DFT results

amorphous Al₂O₃ with 7.2 OH/nm², reaction phenol → OPh* + H* (by O-H scission), 1.11 nm² cell by r2SCAN+rVV10 (remark: one patch of a glass that a learned potential made; the slab has a lower form) -> q_B(reacting Al, TS) from Bader charge analysis 2.60 e, q_B(reacting H, TS) from Bader charge analysis 0.62 e